Computed values

- monoclinic Cd4Mg2SeSTe4 [#8]: r²SCAN orientationally averaged effective hole mass (harmonic average) 0.291 mₑ, highest Gamma-point phonon wavenumber of the calculated cell 265.8 1/cm, enthalpy of mixing ΔH_mix from the P3m1 end members MgCd2STe2 and MgCd2SeTe2 -0.732 meV/atom
- tetragonal GaCd2CuO4 [#121]: GGA-PBEsol DOS within ~0.2 eV of E_F 0.331 states/eV per atom, spin polarization near the Fermi level -59.21 %, maximum local spin moment 0.117 μ_B
- rhombohedral TiHfN2 [#166]: rev-vdW-DF2 DOS within ~0.4 eV of E_F 0.392 states/eV per atom
- TiNbAl4 [Amm2]: WC DOS within ~0.2 eV of E_F 0.428 states/eV per atom
- orthorhombic Ga4PAsSb2 [#25]: SevenNet-l3i5 (machine-learned potential) shear modulus (VRH average) 25.99 GPa, E_Hill 66.86 GPa, Hill-averaged Poisson ratio 0.286, Vickers hardness predicted by an empirical model 3.925 GPa, longitudinal sound velocity v_l (polycrystalline) 4.117 km s⁻¹, transverse acoustic velocity v_T in polycrystalline form 2.253 km s⁻¹
- rhombohedral Ga5InB2Sb8 [#160]: GGA-PBEsol V/N 26.5 Å³ per atom
- Fe5Ir [C2/m]: GGA-PBEsol DOS within ~0.2 eV of E_F 0.878 states/eV per atom, spin polarization near the Fermi level 12.31 %, maximum local spin moment 2.533 μ_B
- monoclinic As4S5 [#11], at 2 GPa: HSE06+D3(BJ) minimum optical phonon frequency ω_min at the Γ point (imaginary modes negative) 37.13 1/cm
- orthorhombic Sn3SeS [#63]: PET-OMat-S (machine-learned potential) (remark: without LO-TO splitting) highest-frequency Γ mode without LO–TO splitting 190 1/cm
- IrPS [P213]: r²SCAN V/N 15.2 Å³ per atom
- tetragonal AuPtPd2 [#123]: DFT-LDA DOS within ~0.2 eV of E_F 1.524 states/eV per atom, average band velocity magnitude at E_F 2.705 10⁵ m/s
- NbAg5 [P4/mmm]: GGA-PBEsol C33 168.0 GPa, C44 58.22 GPa, Hill-averaged Poisson ratio 0.384, longitudinal sound velocity v_l (polycrystalline) 4.137 km s⁻¹, transverse acoustic velocity v_T in polycrystalline form 1.795 km s⁻¹, elastic Debye temperature θ_D 236.2 K
- NbIrLi [P-62m]: GGA-PBEsol C44 35.84 GPa, Hill-averaged Poisson ratio 0.358, longitudinal sound velocity v_l (polycrystalline) 4.767 km s⁻¹, transverse acoustic velocity v_T in polycrystalline form 2.242 km s⁻¹, elastic Debye temperature θ_D 308.4 K
- rhombohedral Ge3Si [#160]: GGA-PBEsol calculated band-gap energy 0.30 eV
- Ca2LaTaSe6 [R-3]: PET-OMat-S (machine-learned potential) V/N 29.2 Å³ per atom
- CrB-type NbB, +1.6% biaxial strain in the (001) plane: optB88-vdW DOS within ~0.2 eV of E_F 0.256 states/eV per atom, average band velocity magnitude at E_F 5.696 10⁵ m/s, strain energy 9.888 meV/atom, mean in-plane stress (negative in compression) 8.211 GPa